DFT results

formula	space group	system	method	remark	result
α-cristobalite SiO2(101) with 4.9 single silanols per nm²	-	C atom (in C5H14OSbSiTe; bonded to 3 H and Si; one of 3 alike) of the adsorbed product of the step O-Sb(OEt)2* + Te(SiMe3)2 → O-Sb(OEt)(Te(SiMe3))* + SiMe3(OEt) (earlier: Sb(OEt)3 binds at O-H and loses OEt as EtOH), coverage 0.61 per nm²	PBEsol ΔSCF on r2SCAN+rVV10 geometries	its lab check passed, but had no case like this; the product may have lower forms; less sure, as electrons probably drifted into a level that the hole pulls down	binding energy E_b of the carbon 1s level with respect to the vacuum level of the surface without adsorbates (calibrated to one measured line) 289.77 eV
a-InGaZnO (In:Ga:Zn = 1:3:6)	-	O atom (bonded to 2 Ga and 1 Zn; 2.92 Å from the defect) at an O vacancy (charge 0; the missing O was bonded to 4 Zn; nearest metals Zn at 1.6 Å, Zn at 1.8 Å, Zn at 1.8 Å, Zn at 2.9 Å and Zn at 3.1 Å)	r2SCAN meta-GGA	not checked against measurements; a learned potential made the glass; with the core hole its sign may differ	initial-state chemical shift of the O 1s binding energy from its mean in the defect-free film 0.44 eV; initial-state O 1s core-level binding energy shift relative to the same atom in the defect-free structure -0.01 eV
cubic La2O3	#206	phosphorus in an interstitial position (P_i)	DD-RSH-CAM	a lower state may be missing; r2SCAN misplaces the host's 4f levels; an unsure finite-size correction; the host's gap may be too wide; this method missed its lab check	E(+5/+3) - E_VBM 3.81 eV; E_CBM - E(+5/+3) 2.41 eV
GeH4/β-Si3N4(0001) (clean surface)	-	coverage 0.67 per nm², reacted: split into GeH3 (on N and Si) and H (on Si), 1 Ge-H bond opened	RPBE-D3//r2SCAN+rVV10	not checked against measurements; the surface is metastable, as it has a lower form; other products may be lower	adsorption energy of the reacted state relative to the gas-phase molecule (negative if exothermic) -3.05 eV
Ta substituting for Ti in amorphous TiB2	-	average over sites	r2SCAN meta-GGA	not checked against measurements; a learned potential made the glass; sites were chosen for an easy hop of the host's atom	binding energy to a neighboring Ti vacancy (positive = attractive) 0.06 eV; energy barrier for hopping into an adjacent Ti vacancy 2.29 eV; activation energy of the vacancy hop relative to that of Ti itself (difference in barriers minus vacancy binding) 0.52 eV
hydroxylated wurtzite ZnO(0001), with 5.6 bridging OH per nm²	-	reaction O-H* + SnCl4 → O-SnCl3* + HCl (first ligand exchange), simulation box cross-sectional area: 1.08 nm2	r2SCAN+rVV10	the polar slab has an unscreened field	E_HOMO − E_vac of the slab before the reaction step -4.21 eV; vacuum-aligned lowest empty level of the slab before the surface reaction -2.68 eV
bare (111)-oriented platinum surface	-	ordered monolayer of the carboxylic acid C7HF5O2 (R-COOH → RCOO* + ½ H2, R = pentafluorophenyl)	BEEF-vdW on rev-vdW-DF2 geometries	this kind of calculation missed its lab check	grafting density σ with minimum energy per molecule (σ = 3, 3.75 or 4.28) 3.75 molecules/nm²
surface-hydroxylated m-HfO2(-111) (2.3 OH_t and 2.3 OH_br per nm²)	-	N atom (in C6H17HfN3; bonded to 2 C and Hf, and to Hf of the surface; N-C 1.48 Å, N-Hf 2.18 Å, N-surface Hf 2.39 Å) of the adsorbed product of the step O-Hf(NMe2)3* + O → O-Hf(NMe2)2(NMeCH2)* + OH (earlier: Hf(NMe2)4 binds at O-H and loses NMe2 as HNMe2), coverage 0.76 × 10¹⁴ cm⁻²	PBEsol ΔSCF on r2SCAN+rVV10 geometries	its lab check passed, but had no case like this; the product may have lower forms	binding energy E_b of the nitrogen 1s level with respect to the vacuum level of the surface without adsorbates (calibrated to one measured line) 403.36 eV
ferroelectric TaLiO3	#161	cobalt in an interstitial position (Co_i)	r2SCAN meta-GGA	-	Bader charge of the Co atom in charge state +4 1.61 e; Bader charge of the Co atom in charge state +3 1.41 e; Bader charge of the Co atom in charge state +2 1.30 e; Bader charge of the Co atom in charge state +1 0.92 e
6-atom Nb cluster on the Ag(111) surface	-	most stable 3D or vertical isomer	r2SCAN+rVV10	-	d_min(Nb-Nb) in the cluster 2.42 Å; minimum distance to surface Ag atoms 2.68 Å; net Bader charge of the cluster 1.67 e; total Hirshfeld spin moment of the cluster 2.3 Bohr magnetons; cluster–support adhesion energy, E_adh (gas-phase cluster fixed in the adsorbed geometry as reference, positive for binding) 8.85 eV
glassy Ga2O3	-	Ga atom (bonded to 4 O; 2.96 Å from the defect) at interstitial H (charge +1; as a hydroxyl; nearest metals Ga at 2.4 Å, Ga at 2.5 Å, Ga at 2.7 Å, Ga at 3.0 Å and Ga at 3.5 Å)	r2SCAN meta-GGA	not checked against measurements; a learned potential made the glass; includes a lasting rearrangement of the glass; without the cell's charged background, about 0.2 eV higher per unit of positive charge; with the core hole its sign may differ	initial-state chemical shift of the Ga 1s binding energy from its mean in the defect-free film 0.10 eV; initial-state Ga 1s core-level binding energy shift relative to the same atom in the defect-free structure -0.10 eV
bare Ni(111)	-	reaction SiH4 → SiH3* + H* (dissociative adsorption), 0.83 nm² cell	r2SCAN+rVV10	-	zero-point correction to ΔE_rxn, from the separated reactants to the product -0.03 eV
wurtzite AlN	P63mc	O on N's site next to Y on Al's site, charge -1, atom: Al with 1 O at 1.76 Å and 3 N at 1.86 to 1.91 Å, 1.8 Å from the defect	PBEsol ΔSCF on r2SCAN geometries	such values missed their lab check, which had only other elements	change in aluminum 2p binding energy from its perfect-crystal value -0.28 eV
splitting of surface-bound MoF6 into adsorbed MoF5 and one fluorine adatom on the silicon-terminated (110) face of Mo3Si precovered with 5.2 iodine atoms per square nanometer	-	slab area 1.35 × 10⁻¹⁴ cm² per cell	rev-vdW-DF2	this method missed its lab check on clean surfaces' barriers; any barrier to entering the layer is left out	transition-state energy referenced to the vapor-phase reactant -1.21 eV
one Nb atom on free-standing monolayer 1H-MoSe2 with two neighbouring empty Se columns	-	-	r2SCAN+rVV10	this method missed its lab check; at its deepest site the atom has taken the place of one Mo, which it pushed off	depth of the deepest binding site below the free-atom energy (positive if bound) 6.52 eV; lowest-energy-site energy with respect to bulk niobium 0.24 eV; energy change from an adatom on the pristine sheet to the most stable site -4.33 eV
o-ZrO2 (Pca2_1) anion-codoped with N (1.56% of the anion sites) and H (1.56% of the anion sites)	-	unstrained Zr32O62NH supercell	HSE06 on r2SCAN+rVV10 geometries	not checked against measurements	theoretical band gap (counting any defect levels) 4.96 eV
amorphous In-Ga oxide (In:Ga = 3:1)	-	Ga atom (neighbours O at 1.84, 1.89, 1.96 and 2.04 Å; H at 1.69 Å; nearest metal In at 3.15 Å; 1.69 Å from the defect) at interstitial H (charge -1; as H on metal; nearest metals Ga at 1.7 Å, In at 2.0 Å, Ga at 2.6 Å, In at 3.6 Å and Ga at 3.7 Å)	r2SCAN meta-GGA	such values missed their lab check; a learned potential made the glass; usually not the lowest form at this charge	⁷¹Ga quadrupolar coupling constant C_Q 10.5 MHz; EFG asymmetry parameter η 0.50
amorphous ternary oxide containing indium and zinc in a mole ratio of 5 to 1	-	O atom (bonded to 2 In and 1 Zn; to 3 In and 1 Zn without the defect; 2.92 Å from the defect) at interstitial H (charge -1; as H on metal; nearest metals Zn at 1.7 Å, In at 2.2 Å, In at 2.4 Å, Zn at 3.1 Å and In at 3.1 Å)	r2SCAN meta-GGA	not checked against measurements; a learned potential made the glass; usually not the lowest form at this charge; includes a lasting rearrangement of the glass; without the cell's charged background, about 0.2 eV higher per unit of positive charge; with the core hole its sign may differ	initial-state chemical shift of the O 1s binding energy from its mean in the defect-free film 0.06 eV; initial-state O 1s core-level binding energy shift relative to the same atom in the defect-free structure -0.12 eV
the aqueous oxidation of the Ge-Ge bond of GeH(GeH3)(OH)-GeH3 (a cluster model of germanium) by peracetic acid with HF	-	3 further explicit waters, etchant at 1 mol/L, its parts already together, multistep oxidation	ωB97M-V/C-PCM//B3LYP-D4	this method missed its lab check; the change with temperature is unreliable; B3LYP-D4 and ωB97M-V disagree, so the saddle may be misplaced; probably too high, as this functional overestimates saddles with a long O-O bond; ωB97M-V's barriers for Ge and SiGe are far above those from measured etch rates	per-bond log10 TST rate (rate in s⁻¹) for 1 M preassociated etchant at T = 80 °C -6.3
ZnGaInO4	#10	nitrogen–vacancy complex (N_O–V_Zn), cation-ordered structure, O site coordinated by 2 Ga + 2 Zn (mean distance 1.99 Å), total magnetic moment 2 μB for q = +1 and 1 μB for q = 0	HISS	one charge is never the lowest (negative U); such values missed their lab check	Franck–Condon relaxation energy in charge state +1 after a vertical transition from charge state 0 1.52 eV; S (q = +1, from the q = 0 geometry) 41; 1D effective phonon energy ħΩ, charge +1, +1/0 CCD 34 meV; Franck–Condon relaxation energy in charge state 0 after a vertical transition from charge state +1 1.60 eV; S (q = 0, from the q = +1 geometry) 40; 1D effective phonon energy ħΩ, charge 0, +1/0 CCD 37 meV
interstitially incorporated Sb in amorphous Ta40W35Si25	-	inserted into the largest voids, then relaxed, average over sites	r2SCAN meta-GGA	not checked against measurements; a learned potential made the glass; an estimate, as the glass settled further at some sites	formation energy in the Sb-rich limit (bulk Sb reference) 1.84 eV
4H-SiC(11-20) with 7.5 HBr nm⁻² adsorbed on the initially clean surface	-	removal of one surface atom as SiBr(g), periodic surface cell, 1.07 nm² in area	rev-vdW-DF2//r2SCAN+rVV10	not checked against measurements; an upper bound	lowest removal energy found among the sites, with any ligands supplied by the surface 7.67 eV
interstitial B in a stack of amorphous HfO2 between TiN(001) electrodes	-	1.3 Å from the electrode's outer plane at interface 1, 8.6×10¹³ per cm²	LAK	one site in one model	Bader electrons gained by the electrode from the defect 0.70; Bader effective charge of the B atom (negative = electrons gained) 0.97 e
amorphous In-Ga-Zn oxide (In:Ga:Zn = 3:2:1)	-	H atom (of a hydroxyl; nearest O at 0.975 and 1.93 Å; its O has Ga at 1.97 Å (which has 5 O), In at 2.22 Å (6 O), In at 2.47 Å (6 O)) at interstitial H (charge +1; as a hydroxyl; nearest metals Ga at 2.4 Å, In at 2.6 Å, Ga at 2.7 Å, Ga at 2.7 Å and In at 3.2 Å)	LAK on r2SCAN geometries	such values missed their lab check, which had only other elements; a learned potential made the glass	²H quadrupole coupling constant C_Q 0.265 MHz; EFG asymmetry parameter η 0.09
(2×1)-reconstructed Ge(100) surface with each dimer atom capped by a single H	-	etch step (*Ge)2(*GeH)Ge• + F2(g) → (*Ge)2(*GeH)GeF + F(g) (the dangling bond taking F from F2), simulation box with 1.28 nm² in-plane area	RPBE//r2SCAN+rVV10	r2SCAN+rVV10 missed its lab check on barriers; no saddle was found; other bonds change too; semilocal DFT tends to lower or remove radicals' barriers	effective barrier (largest energy rise from an earlier to a later state along the pathway, including desorption) 3.06 eV
CHC* → C2* + H* on Ru/Si-terminated RuSi(110) (CsCl-type) with 14.4 Si per nm² already adsorbed	-	slab area 0.97 × 10⁻¹⁴ cm² per cell	rev-vdW-DF2	not checked against measurements; an adsorbed state may be short-lived; the surface itself rearranges	energy of reaction with all species adsorbed separately 0.70 eV
Hf0.5Zr0.5O2:Mg (6.25 cat%) in the monoclinic P21/c phase with compensating V_O on 3.12% of sites	-	in-plane lattice fixed to the polar phase's (001) plane at -2% biaxial strain, most stable orientation of this phase, one Hf15Zr15Mg2O62 special quasirandom structure	r2SCAN meta-GGA	not checked against measurements	total energy difference with respect to the Pca2_1 ferroelectric film -44.1 meV per formula unit
CH3CH2C(ads) on Ir(100)	-	-	rev-vdW-DF2	-	net charge of the adsorbed species by Bader analysis -0.32 e; ΔΦ_ads at an area of 1.19 nm² per adsorbate -0.43 eV; maximum harmonic vibrational wavenumber of the adsorbate 3016 cm-1
CdTe:Na (F-43m, N_Na = 4.5×10²⁰ cm⁻³, 3.12% of Cd sites)	-	neutral dopants in a periodic supercell, lattice constants fixed at the undoped r2SCAN+rVV10 values, without SOC	r2SCAN meta-GGA	not checked against measurements	free holes per dopant 1
alpha-GaN	-	calcium–magnesium complex (Ca_Ga–Mg_Ga), lowest-energy configuration for each charge state	HSE06 hybrid DFT	not checked against measurements	minimum principal component of the elastic dipole tensor for q = 0 (positive = expansive) 13.4 eV; median of the three elastic dipole tensor eigenvalues for the defect with charge 0 (positive when the crystal tends to expand) 19.8 eV; largest principal value of the elastic dipole tensor in charge state 0 (positive for lattice expansion) 20.3 eV
amorphous ternary oxide containing indium and gallium in a mole ratio of 1 to 5	-	O atom (bonded to 1 In and 2 Ga; 3.24 Å from the defect) at interstitial H (charge +1; as a hydroxyl; nearest metals Ga at 2.3 Å, Ga at 2.5 Å, In at 2.8 Å, Ga at 2.8 Å and In at 3.3 Å)	r2SCAN meta-GGA	such values missed their lab check; a learned potential made the glass; includes a lasting rearrangement of the glass	¹⁷O quadrupolar coupling constant C_Q 3.16 MHz; EFG asymmetry parameter η 0.64
bare SnO2(110) in the rutile structure	-	band of the Sn-O stretch of O bonded to Hf and two Sn (mixed with the skeletal bend at Hf bonded to three Cl and three O; skeletal bend at Sn bonded to six O; one mode per cell) at the reacting site after the step HfCl4 → HfCl3* + Cl*, computational cell 1.3 nm² in area	r2SCAN+rVV10	such values missed their lab check in r2SCAN+rVV10; the product may have lower forms; less sure, as it couples to atoms that were held	ν̃_harm 480 cm-1